Simulation summary

DFT (PBEsol) run on (0 1 0)-oriented orthorhombic ordered Rb0.5K0.5C surface [Pnma, no. 62], film thickness 8.6 Å finished: CBM depth below vacuum = 0.8 eV
HSE06 hybrid DFT run on alpha-V2O5 [Pmmn], (100) surface, 7.1 Å film finished: CBM depth below vacuum = 5.1 eV; vs measured: V2O5 (Pmmn): electron affinity 6.46 eV
SOGGA run on (1 0 1)-oriented tetragonal ZnRaPF surface [P4/nmm, no. 129], film thickness 7.6 Å finished: CBM depth below vacuum = 2.9 eV
r2SCAN meta-GGA run on (11-20)-oriented rhombohedral GdRbO2 surface [R-3m, no. 166], film thickness 5.3 Å finished: CBM depth below vacuum = 1.3 eV
rVV10 run on ZrSnS2Se2 [Pmn21], sheet, 3 layers (remark: doubtful) finished: CBM depth below vacuum = 6.2 eV
HSE06 hybrid DFT run on (11-20)-oriented rhombohedral TiLu2MgO6 surface [R-3, no. 148], film thickness 8.1 Å finished: CBM depth below vacuum = 2.1 eV
DFT (PBEsol) run on (0 0 1)-oriented monoclinic nickel metavanadate surface [C2/c, no. 15], film thickness 8.0 Å finished: CBM depth below vacuum = 6.7 eV
r2SCAN meta-GGA run on (0 1 0)-oriented orthorhombic Bi2BaO6 surface [Fddd, no. 70], film thickness 6.1 Å finished: CBM depth below vacuum = 4.8 eV
HSE06 hybrid DFT run on (1 0 0)-oriented tetragonal ordered InP0.8As0.2 surface [I-4, no. 82], film thickness 14.0 Å finished: CBM depth below vacuum = 3.3 eV
HISS+SOC run on Cs4BeP2 [R-3m], (10-10) surface, 5.2 Å film finished: CBM depth below vacuum = 1.1 eV
HSE06+D3(BJ) run on Ga2Se3 [C2/m], sheet, 1 layer finished: CBM depth below vacuum = 3.6 eV
vdW-DF2 run on (1 0 0)-oriented monoclinic bismuth oxyselenide surface [C2/c, no. 15], film thickness 12.4 Å finished: CBM depth below vacuum = 3.0 eV
r2SCAN+rVV10 run on Zr3S2Se4, V_Zr (q = 0) defect (next to 4 S and 2 Se) in a sheet, 27 atoms per supercell (remark: doubtful) finished: CBM depth below vacuum = 4.8 eV
HISS run on zircon-type ScVO4 [I41/amd], (110) surface, 9.6 Å film finished: CBM depth below vacuum = 4.7 eV
DFT-LDA run on ZnBi2F12 [P-1], sheet, 1 layer finished: CBM depth below vacuum = 8.6 eV
DFT (PBEsol) run on (11-20)-oriented trigonal ScCsGeBr6 surface [P312, no. 149], film thickness 3.5 Å finished: CBM depth below vacuum = 3.4 eV
HSE06 hybrid DFT run on (0 1 0)-oriented orthorhombic ZnCdMgTe3 surface [Imm2, no. 44], film thickness 6.7 Å finished: CBM depth below vacuum = 3.3 eV
HSE06+D3 run on As2SSe2 [R-3m], sheet, 3 layers finished: CBM depth below vacuum = 4.4 eV
rev-vdW-DF2 run on (1 1 0)-oriented monoclinic In2SrI4 surface [C2/m, no. 12], film thickness 13.3 Å finished: CBM depth below vacuum = 2.9 eV
vdW-DF2 run on monoclinic ordered W0.4Mo0.6SSe [Cm, no. 8], two-dimensional (2D) nanosheet, 2-layer-thick film (remark: doubtful) finished: CBM depth below vacuum = 4.5 eV
r2SCAN+SOC run on (0 0 1)-oriented orthorhombic PdRa2O3 surface [Immm, no. 71], film thickness 20.2 Å finished: CBM depth below vacuum = 1.8 eV
r2SCAN meta-GGA run on (11-20)-oriented trigonal GaIrBaO6 surface [P312, no. 149], film thickness 5.2 Å finished: CBM depth below vacuum = 5.0 eV
r2SCAN meta-GGA run on La3CuO6, (110) film, about 10 Å thick (on the ordered crystal's own axes), with S for the outermost O finished: CBM depth below vacuum = 5.3 eV
r2SCAN+D3(BJ) run on monoclinic HfSSe [P2_1/m, no. 11], two-dimensional (2D) nanosheet, 2-layer-thick film finished: CBM depth below vacuum = 5.0 eV